First-principles data

We ran PBEsol ΔSCF on r2SCAN+rVV10 geometries on an N atom (bonded to N and O) of intact adsorbed N2O on beta-Si$_{3}$N$_{4}$ (0001) (clean surface) (coverage = 0.67/nm2) (remark: its lab check passed, but had no case like this; the surface is metastable, as it has a lower form; less sure, as electrons probably drifted into a level that the hole pulls down) and found that its N 1s BE (vs. E$_{vac}$ of the adsorbate-free surface, one-point calibration to experiment) is 406.66 eV and its ΔBE(N 1s) vs. the substrate peak is 3.85 eV.

When an N atom (in C2H6N; bonded to 2 C, and to 2 Zn of the surface) of the adsorbed product of the step SiH(NMe2)3 → SiH(NMe2)2* + NMe2* on clean wurtzite ZnO(10-10) (coverage = 0.75/nm2) is calculated with r2SCAN ΔSCF on r2SCAN+rVV10 geometries (remark: its lab check passed, but had no case like this; the product may have lower forms), the N 1s BE (vs. E$_{vac}$ of the adsorbate-free surface, one-point calibration to experiment) is 402.88 eV.

We ran r2SCAN ΔSCF on r2SCAN+rVV10 geometries on an N atom (bonded to H and 2 C, and to Hf of the surface; donating an H bond to O) of intact adsorbed HNMe2 on fluorinated (001) surface of monoclinic HfO$_{2}$ with a bridging F coverage of 7.6 nm⁻² (coverage = 0.95/nm2) (remark: its lab check passed, but had no case like this; one of several forms of this termination; the surface is metastable, as it has a lower form) and found that its N 1s BE (vs. E$_{vac}$ of the adsorbate-free surface, one-point calibration to experiment) is 405.60 eV.

When an N atom (bonded to 2 H and N, and to Al of the surface) of intact adsorbed N2H4 on bare Al(111) slab (coverage = 0.91/nm2) is calculated with RPBE ΔSCF on r2SCAN+rVV10 geometries (remark: its lab check passed, but had no case like this), the N 1s binding energy (referenced to the Fermi level, calibrated to one measured line) is 401.16 eV.

We ran PBEsol ΔSCF on r2SCAN+rVV10 geometries on a surface N atom (bonded to H and 3 Ti, and to Al of the adsorbate; 0.2 Å above the adsorbate-free surface's top heavy atom) beside the adsorbed product of the step N-H* + AlCl3 → N-AlCl2* + HCl on TiN(111) with a full NH adlayer extending the nitrogen sublattice (coverage = 1.08/nm2) (remark: its lab check passed, but had no case like this; an idealized termination; the product may have lower forms) and found that its N 1s binding energy (referenced to the Fermi level, calibrated to one measured line) is 397.36 eV and its ΔBE(N 1s) vs. the substrate peak is -0.08 eV.

We ran r2SCAN ΔSCF on r2SCAN+rVV10 geometries on an N atom (in a molecule with no bond to the surface; bonded to H and 2 C; accepting an H bond from O) of intact adsorbed HNEtMe on amorphous SiO2 with 4.1 OH per nm² (coverage 0.69 per nm²) (remark: its lab check passed, but had no case like this; one small patch, and a learned potential made the glass; the surface is metastable, as it has a lower form; at best metastable, as a reacted form is lower) and found that its N 1s BE (vs. E$_{vac}$ of the adsorbate-free surface, one-point calibration to experiment) is 405.30 eV.

When an N atom (bonded to H, C and N) of intact adsorbed 1,2,4-triazole on bare Co(0001) slab (coverage = 1.19/nm2) is calculated with PBEsol ΔSCF on r2SCAN+rVV10 geometries (remark: its lab check passed, but had no case like this), the N 1s binding energy (referenced to the Fermi level, calibrated to one measured line) is 401.10 eV.

We ran r2SCAN ΔSCF on r2SCAN+rVV10 geometries on an N atom (bonded to 2 C and Si; one of 3 alike) of intact adsorbed SiH(NMe2)3 on bare TiSi$_{2}$ (001) substrate (C54 phase) (coverage = 0.64/nm2) (remark: its lab check passed, but had no case like this; the thin slab distorts; the surface is metastable, as it has a lower form; the hole is probably overscreened in this small cell) and found that its N 1s binding energy (referenced to the Fermi level, calibrated to one measured line) is 399.43 eV.

When an N atom (in CH3N; bonded to C, and to 3 Cu of the surface) of the adsorbed product of the step NMe2* → NMe* + CH3* (earlier: NMe2 is adsorbed alone) on bare Cu(111) slab (coverage = 1.14/nm2) is calculated with RPBE ΔSCF on r2SCAN+rVV10 geometries (remark: its lab check passed, but had no case like this; the product may have lower forms), the N 1s binding energy (referenced to the Fermi level, calibrated to one measured line) is 396.58 eV.

We ran PBEsol ΔSCF on r2SCAN+rVV10 geometries on an N atom (in a molecule with no bond to the surface; bonded to H and 2 C; accepting an H bond from O, donating an H bond to O) of intact adsorbed HNMe2 on OH/H-terminated Si(100)-(2×1) (one of each per dimer, all OH on the same side of the dimer row) (coverage = 0.85/nm2) (remark: the surface is metastable, as it has a lower form) and found that its N 1s BE (vs. E$_{vac}$ of the adsorbate-free surface, one-point calibration to experiment) is 404.30 eV.

When a surface N atom (bonded to 2 Al, and to C of the adsorbate; 0.1 Å above the adsorbate-free surface's top heavy atom; one of 2 alike) beside reacted hexafluorobutadiene (split into 3 × F (on Al) and C4F3 (on Al and N)) on bare AlN (10-10) substrate (coverage = 1.08/nm2) is calculated with PBEsol ΔSCF on r2SCAN+rVV10 geometries (remark: its lab check passed, but had no case like this; other products may be lower), the N 1s BE (vs. E$_{vac}$ of the adsorbate-free surface, one-point calibration to experiment) is 403.26 eV and the ΔBE(N 1s) vs. the substrate peak is 1.91 eV.

When an added N atom (bonded to 1 Si at 1.67 Å and 1 Ti at 1.72 Å with an angle of 157°; 2.1 Å into the amorphous SiO2 from the electrode's outer plane) at N on O's site (2.1 Å into the amorphous SiO2 from the electrode's outer plane) in a stack of amorphous HfO2 and amorphous SiO2 between TiN(001) electrodes with 1.7 more O per nm² is calculated with LAK ΔSCF on r2SCAN geometries (remark: atoms' shifts narrowly missed their lab check; one small model of the interface; the stack has a lower, rebuilt form), the N 1s BE (vs. E$_{F}$, calibrated to one measured line) is 395.20 eV and the N 1s core-level shift relative to the mean binding energy inside the defect-free electrode is -1.91 eV.

We ran PBEsol ΔSCF on r2SCAN+rVV10 geometries on an N atom (bonded to 2 N, and to Co of the surface) of intact adsorbed benzotriazole on (111)-oriented CoSi$_{2}$ with a bare surface ending in the atomic planes Si, Co, Si (coverage = 0.91/nm2) (remark: its lab check passed, but had no case like this) and found that its N 1s binding energy (referenced to the Fermi level, calibrated to one measured line) is 400.71 eV.

When an N atom (in C2H7NSi; bonded to 2 C and Si; accepting an H bond from O) of the adsorbed product of the step O-H* + O-SiH(NMe2)2* → (O)2SiH(NMe2)* + HNMe2 (earlier: SiH(NMe2)3 binds at O-H and loses NMe2 as HNMe2) on amorphous InGaZnO4 with 6.9 OH per nm² (coverage 0.86 per nm²) is calculated with HSE06 ΔSCF on r2SCAN+rVV10 geometries (remark: its lab check passed, but had no case like this; one small patch, and a learned potential made the glass; the surface is metastable, as it has a lower form; the product may have lower forms), the N 1s BE (vs. E$_{vac}$ of the adsorbate-free surface, one-point calibration to experiment) is 403.14 eV.

When an N atom (in C2H6N; bonded to 2 C, and to Ta of the surface) of reacted Sn(NMe2)4 (split into C6H18N3Sn (on Ta) and C2H6N (on Ta)) on distorted form of the adsorbate-free c-TaN(100) surface (coverage = 0.65/nm2) is calculated with r2SCAN ΔSCF on r2SCAN+rVV10 geometries (remark: its lab check passed, but had no case like this; the thin slab distorts; the surface is metastable, as it has a lower form; the slab is probably too thin, so it may be 0.4 eV off; other products may be lower), the N 1s binding energy (referenced to the Fermi level, calibrated to one measured line) is 398.27 eV, the ΔBE(N 1s) vs. the substrate peak is -0.15 eV, the N 1s XPS shift due to initial-state effects, measured from the substrate's own peak is -1.15 eV and the N 1s XPS shift due to final-state effects, measured from the substrate's own peak is 1.00 eV.

We ran PBEsol ΔSCF on r2SCAN+rVV10 geometries on an N atom (bonded to 2 C and Hf, and to Ru of the surface; one of 2 alike) of intact adsorbed Hf(NEtMe)4 on (2×2)-O/Ru(0001) (0.25 ML, hcp hollow) (coverage = 0.57/nm2) (remark: its lab check passed, but had no case like this) and found that its N 1s binding energy (referenced to the Fermi level, calibrated to one measured line) is 398.12 eV.

We ran LAK ΔSCF on r2SCAN geometries on an added N atom (bonded to 2 W at 1.94 to 2.08 Å and 1 Hf at 2.14 Å; 1.3 Å outside the electrode's outer plane that the polarization points away from) at N on O's site (1.3 Å outside the electrode's outer plane that the polarization points away from) in a stack of slab of orthorhombic Hf$_{0.5}$Zr$_{0.5}$O$_{2}$ between the (001) faces of two tungsten electrodes, with a further 6.0 O atoms per square nanometre (remark: atoms' shifts narrowly missed their lab check; one small model of the interface; the stack has a lower, rebuilt form; the oxide's binding energies are probably too high) and found that its N 1s BE (vs. E$_{F}$, calibrated to one measured line) is 395.92 eV.

We ran HSE06 ΔSCF on r2SCAN+rVV10 geometries on a surface N atom (bonded to 3 Ga; accepting an H bond from N; 1.6 Å below the adsorbate-free surface's top heavy atom) beside reacted Hf(NMe2)4 (turned into C8H25HfN4 (with H from the slab, on F)) on GaN(10-10), with one F on each top Ga and one H on each top N (coverage 1.01 per nm²) (remark: its lab check passed, but had no case like this; other products may be lower) and found that its N 1s BE (vs. E$_{vac}$ of the adsorbate-free surface, one-point calibration to experiment) is 402.89 eV and its ΔBE(N 1s) vs. the substrate peak is -0.98 eV.

When an N atom (bonded to 2 H and N) of intact adsorbed N2H4 on clean Ge(100)-p(2×2) surface with asymmetric dimers (coverage = 0.78/nm2) is calculated with PBEsol ΔSCF on r2SCAN+rVV10 geometries (remark: less sure, as electrons probably drifted into a level that the hole pulls down), the N 1s BE (vs. E$_{vac}$ of the adsorbate-free surface, one-point calibration to experiment) is 405.21 eV.

We ran r2SCAN ΔSCF on r2SCAN+rVV10 geometries on an N atom (in C4H13N2Si; bonded to 2 C and Si) of the adsorbed product of the step O-H* + SiH(NMe2)3 → O-SiH(NMe2)2* + HNMe2 on ZrO$_{2}$(-111) (monoclinic, hydroxylated, bridging OH at 4.5 nm⁻²) (coverage = 0.75/nm2) (remark: its lab check passed, but had no case like this; the product may have lower forms) and found that its N 1s BE (vs. E$_{vac}$ of the adsorbate-free surface, one-point calibration to experiment) is 403.57 eV.

We ran PBEsol ΔSCF on HSE06 geometries on an added N atom (bonded to 3 C at 1.57 to 1.58 Å; 1.1 Å into the 4H-SiC from the interface at the Si face (0001) of 4H-SiC) at a Si dangling bond (backed by three C) with N in place of the Si (charge 0; 1.1 Å into the 4H-SiC from the interface at the Si face (0001) of 4H-SiC) in a stack of SiO$_{2}$/4H-SiC structure with polar interfaces (remark: atoms' shifts narrowly missed their lab check; one small model of the interface) and found that its N 1s BE (vs. 4H-SiC VBM, calibrated to one measured line) is 398.28 eV.

When an N atom (in C8H25N4Zr; bonded to 2 C and Zr; one of 3 alike) of reacted Zr(NMe2)4 (turned into C8H25N4Zr (with H from the slab, on O)) on Si0.5Ge0.5(100), with OH on each dimer's Si and H on its Ge, on alternate sides of the row (coverage 0.82 per nm²) is calculated with HSE06 ΔSCF on r2SCAN+rVV10 geometries (remark: its lab check passed, but had no case like this; one random arrangement of the alloy; other products may be lower), the N 1s BE (vs. E$_{vac}$ of the adsorbate-free surface, one-point calibration to experiment) is 402.14 eV.

When an N atom (bonded to 2 H and C, and to Al of the surface) of intact adsorbed aniline on clean amorphous Al$_{2}$O$_{3}$ surface (coverage = 0.90/nm2) is calculated with r2SCAN ΔSCF on r2SCAN+rVV10 geometries (remark: one small patch, and a learned potential made the glass), the N 1s BE (vs. E$_{vac}$ of the adsorbate-free surface, one-point calibration to experiment) is 407.24 eV.

We ran PBEsol ΔSCF on r2SCAN+rVV10 geometries on an N atom (bonded to 3 C, and to Ti of the surface) of intact adsorbed NEt3 on OH-terminated anatase TiO$_{2}$(001) (4.7 terminal OH nm⁻²) (coverage = 0.78/nm2) (remark: the real surface's full reconstruction is left out; at best metastable, as a reacted form is lower) and found that its N 1s BE (vs. E$_{vac}$ of the adsorbate-free surface, one-point calibration to experiment) is 404.69 eV.